Pd8Al7Ir in P1, No. 1, far pair; HISS (remark: doubtful: it includes the strain energy of another functional's geometry); defect–defect interaction energy (negative if attractive): -0.484 eV
ordered Zr1.75Ti0.25Co in Imma, No. 74, far pair; EAM (force field) (remark: doubtful: it relaxed to a cell whose proportions differ from the given one's by over 8%); defect–defect interaction energy (negative if attractive): 0.018 eV
ordered ZrTaSe3.5S0.5 in P3m1, No. 156, far pair; vdW-DF3-opt1 (remark: doubtful: it includes the strain energy of another functional's geometry); defect–defect interaction energy (negative if attractive): -0.110 eV
SrNi10Au2B6 in P1, No. 1, far pair; r²SCAN-L (remark: doubtful: it includes the strain energy of another functional's geometry); defect–defect interaction energy (negative if attractive): 0.057 eV
Ti7WSn2C4P2 in Aem2, far pair; HISS (remark: doubtful: it includes the strain energy of another functional's geometry); defect–defect interaction energy (negative if attractive): 0.247 eV
Ti9Sc2Al25 in C2, far pair; HSE06 hybrid DFT (remark: doubtful: it includes the strain energy of another functional's geometry); defect–defect interaction energy (negative if attractive): 0.611 eV
Ca6GaAu7 in P1, No. 1, far pair; MACE-MPA-0 (machine-learned potential) (remark: doubtful: the cells may differ in a second way, such as a distortion that only some of them made, so their differences needn't come from the stated change); defect–defect interaction energy (negative if attractive): -0.208 eV
K8Au2TeCl5 in Fmm2, close pair; HSE06 hybrid DFT (remark: doubtful: it includes the strain energy of another functional's geometry); defect–defect interaction energy (negative if attractive): -2.338 eV
Sc6Te5BrS6 in Imm2, No. 44, middle pair; PET-OMat-S (machine-learned potential); defect–defect interaction energy (negative if attractive): 0.086 eV
Ta6SbAs8P3 in P1, No. 1, close pair; HSE06 hybrid DFT (remark: doubtful: it includes the strain energy of another functional's geometry); defect–defect interaction energy (negative if attractive): -0.057 eV
Mo4MgAl19 in P1, No. 1, close pair; r²SCAN+SOC (remark: doubtful: it includes the strain energy of another functional's geometry); defect–defect interaction energy (negative if attractive): 0.215 eV
Ge3Ga2Si31 in Fmm2, middle pair; TM (remark: doubtful: it includes the strain energy of another functional's geometry); defect–defect interaction energy (negative if attractive): -0.015 eV
La3Y6In9Bi2Te16 in P1, No. 1, close pair; PET-OMat-S (machine-learned potential); defect–defect interaction energy (negative if attractive): 0.135 eV
LiW15 in Cmmm, middle pair; r2SCAN meta-GGA (remark: doubtful); defect–defect interaction energy (negative if attractive): 0.360 eV
LuIn8As9 in Cm, No. 8, middle pair; DFT (PBEsol); defect–defect interaction energy (negative if attractive): -0.051 eV
Ti4Nb4Mo7Pb in Immm, close pair; r²SCAN+SOC (remark: doubtful: it includes the strain energy of another functional's geometry); defect–defect interaction energy (negative if attractive): -0.026 eV